DFT results

Compound  Symmetry  System  Method  Remark  Result
Ti4Si3Ge  P2/m, monoclinic  +3% uniaxial strain parallel to [100]  r²SCAN+rVV10  -  DOS within ~0.2 eV of EF 0.542 states/eV per atom
ScBi3Sb2Te9  P3m1, trigonal  -0.5% uniaxial strain parallel to [11-20]  SevenNet-l3i5+D3(BJ) (machine-learned potential)  -  energy difference ΔE with respect to the unstrained lattice 0.085 meV atom⁻¹; tension-positive uniaxial stress -0.175 GPa
CsGeTaS5  P-1, triclinic  under an applied pressure of 3 GPa  r2SCAN meta-GGA  doubtful  electron effective mass 0.42 m_0
MgPbS2  Pmc2_1, orthorhombic  -  HSE06 hybrid DFT  -  volume per atom 28 Å³/atom
Pb4MgSeTe4  I4/mmm  on the lattice of Pb4CdSeTe4  B3LYP  -  onset energy of strong light absorption (abs. coeff. 10/μm) 2.144 eV; reflectance at 589 nm 48.37 %; RI at 589 nm 5.546; extinction coefficient k at 589 nm 0.346; RI at 193 nm 1.169; extinction coefficient k at 193 nm 1.546
Gd2WO6  I-42m, tetragonal  -  GGA-PBEsol  -  electron effective mass 2.14 m_0
Mg4Pt2PdIn  R-3m  -  HSE06 hybrid DFT  -  computed electronic band gap 0.0 eV
MnNi5  Cmmm, orthorhombic  -  r2SCAN meta-GGA  doubtful: it includes the strain energy of another functional's geometry  formation energy from the elements -0.1 eV per atom
CrAl2  Pnma, orthorhombic  ferromagnetic  r²SCAN+SOC  -  DOS within ~0.4 eV of EF 0.462 states/eV per atom; max. atomic spin moment ms 2.123 μ_B; largest absolute orbital contribution to an atom's magnetic moment 0.004 μ_B
CrFe5Al2  I4/mmm, tetragonal  -  DFT-LDA  -  DOS within ~0.2 eV of EF 0.986 states/eV per atom; spin polarization near EF 33.80 %; max. atomic spin moment ms 2.046 μ_B
ReSTe  Cm, monoclinic  -  r²SCAN+rVV10  -  density ρ 8.872 g/cm3; mean nearest-neighbour (NN) spacing 2.475 Å; a 27.00 Å; lattice constant b 3.186 Å; c-axis length 6.133 Å; lattice parameter β (conventional cell) 101.0 deg
Li2TlICl2  I-42m, tetragonal  -  GGA-PBEsol  -  computed electronic band gap 3.0 eV